We ran a fit to the RPA's screening (on r2SCAN's bands) on VO2F in Cc and found that its inverse range of the screening is 1.36 Å⁻¹.
We ran r²SCAN on the tantalum vanadium phosphide TaVP4 in Cm and found that its volume is 14.8 Å³/atom.
We ran r²SCAN on the beryllium molybdenum selenide BeMo3Se4 in P1 and found that its density is 6.47 g/cm³ and its cohesive energy is 4.42 eV/atom.
When As7Si11 in P2/m is calculated with r²SCAN, the shear modulus is 22 GPa and the Young's modulus is 49 GPa.